Task: estimate the r2SCAN+rVV10 result for scheelite-type CaMoO4 (I41/a).
Answer: density 4.35 g/cm³, energy above competing phases -204 meV/atom and cohesive energy 6.05 eV/atom
Measurements on it find a density of 4255 kg/m³ (tetragonal 4/m, single crystal).

Q: What does PBEsol give for NaBa7(O2)8 (No. 107)?
A: The density is 5.40 g/cm³, the energy above competing phases is 19 meV/atom and the states at Fermi level is 0.44 per eV per atom.

Q: What does r2SCAN+rVV10 give for Sc2Se3 (Fddd)?
A: The density is 4.55 g/cm³, the energy above competing phases is -99 meV/atom and the cohesive energy is 5.28 eV/atom.
Measurements on it find a density of 4.55 g/cm³ (Sc2S3 type, orthorhombic, 298 K) and a cohesive energy of 4.91 eV per atom (heats of formation).

Task: estimate the r²SCAN result for Pu2Ni3Si (No. 194).
Answer: density 12.66 g/cm³, energy above competing phases -29 meV/atom, cohesive energy 4.69 eV/atom and states at Fermi level 0.84 per eV per atom